Simulation summary

| Formula | Case | Method | Remark | Result |
|---|---|---|---|---|
| subsurface interstitial P under the Pt(111) surface | 2.1 P atoms/nm², most stable site 2.15 to 4.3 Å deep | r2SCAN+rVV10 on rescaled rev-vdW-DF2 geometries | the same calculation in rev-vdW-DF2 missed its lab check on pure metals; a whole plane shifted sideways, so it may depend on the slab's size | reaction energy ΔE for PH₃(g) → absorbed P + 3/2 H₂(g) (ΔE < 0 exothermic) 0.05 eV; ΔE relative to on-surface P 2.54 eV |
| subsurface O_i below the stepped Rh(211) surface | O: 1.4 at./nm², strongest-binding site 2.15–4.3 Å deep | BEEF-vdW on rescaled rev-vdW-DF2 geometries | the same calculation in rev-vdW-DF2 missed its lab check on pure metals | O absorption energy relative to H₂O(g) − H₂(g) (negative if exothermic) 3.34 eV; ΔE relative to on-surface O 3.18 eV |
| atomic hydrogen incorporated interstitially just below the (10-10)-oriented Ru surface | H: 1.4 at./nm², strongest-binding site 2.15–4.3 Å deep | r2SCAN+rVV10 on rescaled rev-vdW-DF2 geometries | - | hydrogen absorption energy E_abs referenced to gas-phase 1/2 H₂ (negative values are exothermic) 0.33 eV |
| interstitial F in the subsurface of Si-terminated ZrSi₂(021) | cell axes with c < a < b, F density 1.6 nm⁻², best site 2.58 to 5.16 Å into the slab | rev-vdW-DF2 | this method missed its lab check on pure metals | reaction energy for HF(g) → F(absorbed) + ½ H₂(g) (negative if exothermic) 1.49 eV; ΔE relative to on-surface F 2.92 eV |
| atomic fluorine incorporated interstitially just below the (111)-oriented Mo surface | most stable subsurface site within 2.15 Å of the surface, 1.9 F per nm² | BEEF-vdW on rescaled rev-vdW-DF2 geometries | the same calculation in rev-vdW-DF2 missed its lab check on pure metals | reaction energy for HF(g) → F(absorbed) + ½ H₂(g) (negative if exothermic) 3.59 eV; ΔE relative to on-surface F 5.12 eV |
| subsurface interstitial H under the ferromagnetic Co(0001) surface | 2.1 H atoms/nm², most stable site 2.15 to 4.3 Å deep | r2SCAN+rVV10 on rescaled rev-vdW-DF2 geometries | - | hydrogen absorption energy E_abs referenced to gas-phase 1/2 H₂ (negative values are exothermic) 0.10 eV |
| F absorbed interstitially just beneath the NiSi(010) surface with Ni/Si termination | lattice parameters ordered b < a < c, 1.7 atoms nm⁻² F, minimum-energy site at most 2.15 Å deep | RPBE on rescaled rev-vdW-DF2 geometries | the same calculation in rev-vdW-DF2 missed its lab check on pure metals; metastable, as a structure with a displaced host atom lies lower | reaction energy for HF(g) → F(absorbed) + ½ H₂(g) (negative if exothermic) 2.67 eV; ΔE relative to on-surface F 4.05 eV |
| subsurface interstitial S under the Pd(111) surface | 1.7 S atoms/nm², most stable site 2.15 to 4.3 Å deep | RPBE on rescaled rev-vdW-DF2 geometries | the same calculation in rev-vdW-DF2 missed its lab check on pure metals | S absorption energy relative to H₂S(g) − H₂(g) (negative if exothermic) 0.50 eV; ΔE relative to on-surface S 1.86 eV |
| H in a subsurface interstitial site below the N-terminated (10-11) face of TaN in the ε phase | H: 1.2 at./nm², strongest-binding site 2.15–4.3 Å deep | RPBE on rescaled rev-vdW-DF2 geometries | the same calculation in rev-vdW-DF2 missed its lab check on pure metals | hydrogen absorption energy E_abs referenced to gas-phase 1/2 H₂ (negative values are exothermic) 0.75 eV; ΔE relative to on-surface H 1.55 eV |